Calculated properties

compound, symmetry, functional, result, observed
CeTh2O6, P-3m1, r2SCAN shifted to the HSE06 gap, long-wavelength refractive index 2.16; electronic part of the relative permittivity (ε_el) 4.68; refractive index at 589 nm 2.24; optical anisotropy Δn in the long-wavelength limit 0.007; birefringence (λ = 589 nm) 0.014; Abbe coefficient 20, -
Gd4 O12 Zr3, P-1, r2SCAN shifted to the HSE06 gap, long-wavelength refractive index 2.02; electronic part of the relative permittivity (ε_el) 4.06; refractive index at 589 nm 2.05; optical anisotropy Δn in the long-wavelength limit 0.041; birefringence (λ = 589 nm) 0.044; Abbe coefficient 43, -
Ca1 S3 Sn1, Pnma, r2SCAN shifted to the HSE06 gap, "long-wavelength refractive index 2.68; electronic part of the relative permittivity (ε_el) 7.17; refractive index at 589 nm 3.03; optical anisotropy Δn in the long-wavelength limit 0.128; birefringence (λ = 589 nm) 0.368; E_onset (direct absorption, α = 1/μm) 2.10 eV", -
Rb2Ni(SeO4)2·6H2O, P21/c, r2SCAN+U shifted to the HSE06 gap, long-wavelength refractive index 1.56; electronic part of the relative permittivity (ε_el) 2.43; refractive index at 589 nm 1.57; optical anisotropy Δn in the long-wavelength limit 0.011; birefringence (λ = 589 nm) 0.012; Abbe coefficient 62, "size of the birefringence = 0.0192 (monoclinic Tutton's salt, single crystal, at 589 nm)"
InNbCl6, C2/m, r2SCAN+rVV10 shifted to the HSE06 gap, "long-wavelength refractive index 2.24; electronic part of the relative permittivity (ε_el) 5.03; refractive index at 589 nm 2.50; optical anisotropy Δn in the long-wavelength limit 0.104; birefringence (λ = 589 nm) 0.239; E_onset (direct absorption, α = 1/μm) 2.45 eV", -
C2H6KO6P, P21/c, r2SCAN+rVV10 shifted to the HSE06 gap, long-wavelength refractive index 1.55; electronic part of the relative permittivity (ε_el) 2.39; refractive index at 589 nm 1.56; optical anisotropy Δn in the long-wavelength limit 0.065; birefringence (λ = 589 nm) 0.067; Abbe coefficient 68, -
Ce2 Pu1 Rb3 Se6, C2/m, r2SCAN+rVV10 shifted to the HSE06 gap, "long-wavelength refractive index 2.07; electronic part of the relative permittivity (ε_el) 4.28; refractive index at 589 nm 2.14; optical anisotropy Δn in the long-wavelength limit 0.124; birefringence (λ = 589 nm) 0.153; E_onset (direct absorption, α = 1/μm) 2.79 eV", -
B1 La1 S3, C2/m, r2SCAN shifted to the HSE06 gap, long-wavelength refractive index 2.58; electronic part of the relative permittivity (ε_el) 6.64; refractive index at 589 nm 2.74; optical anisotropy Δn in the long-wavelength limit 0.109; birefringence (λ = 589 nm) 0.122; Abbe coefficient 13, -
Lu2 Te3, Fddd, r2SCAN+rVV10 shifted to the HSE06 gap, "long-wavelength refractive index 2.93; electronic part of the relative permittivity (ε_el) 8.58; refractive index at 589 nm 3.53; optical anisotropy Δn in the long-wavelength limit 0.010; birefringence (λ = 589 nm) 0.075; E_onset (direct absorption, α = 1/μm) 2.12 eV", -
F6 Li2 Zr1, C2/c, r2SCAN shifted to the HSE06 gap, long-wavelength refractive index 1.54; electronic part of the relative permittivity (ε_el) 2.36; refractive index at 589 nm 1.55; optical anisotropy Δn in the long-wavelength limit 0.044; birefringence (λ = 589 nm) 0.046; Abbe coefficient 82, -
Ag1 Br4 Cu1 Li2, Pmn21, r2SCAN+rVV10 shifted to the HSE06 gap, long-wavelength refractive index 1.83; electronic part of the relative permittivity (ε_el) 3.34; refractive index at 589 nm 1.87; optical anisotropy Δn in the long-wavelength limit 0.013; birefringence (λ = 589 nm) 0.016; Abbe coefficient 27, -
Dion–Jacobson RbLaNb2O7, P4/mmm, r2SCAN shifted to the HSE06 gap, long-wavelength refractive index 2.02; electronic part of the relative permittivity (ε_el) 4.07; refractive index at 589 nm 2.07; optical anisotropy Δn in the long-wavelength limit 0.038; birefringence (λ = 589 nm) 0.032; Abbe coefficient 30, -
As1 Mg2 Mn1 O6, P1, r2SCAN+U shifted to the HSE06 gap, long-wavelength refractive index 1.99; electronic part of the relative permittivity (ε_el) 3.97; refractive index at 589 nm 2.06; optical anisotropy Δn in the long-wavelength limit 0.168; birefringence (λ = 589 nm) 0.209; Abbe coefficient 18, -
Cl12 Lu1 Rb4 Sb1, P4/mmm, r2SCAN+rVV10 shifted to the HSE06 gap, "long-wavelength refractive index 1.77; electronic part of the relative permittivity (ε_el) 3.13; refractive index at 589 nm 1.84; optical anisotropy Δn in the long-wavelength limit 0.018; birefringence (λ = 589 nm) 0.036; E_onset (direct absorption, α = 1/μm) 2.43 eV", -
As1 Ba6 Bi3, P21/c, r2SCAN shifted to the HSE06 gap + SOC, "long-wavelength refractive index 3.07; electronic part of the relative permittivity (ε_el) 9.44; refractive index at 589 nm 3.27; optical anisotropy Δn in the long-wavelength limit 0.104; birefringence (λ = 589 nm) 0.197; E_onset (direct absorption, α = 1/μm) 0.95 eV", -
NaSr3BiO6, R-3c, r2SCAN shifted to the HSE06 gap, long-wavelength refractive index 1.90; electronic part of the relative permittivity (ε_el) 3.60; refractive index at 589 nm 1.94; optical anisotropy Δn in the long-wavelength limit 0.013; birefringence (λ = 589 nm) 0.017; Abbe coefficient 25, -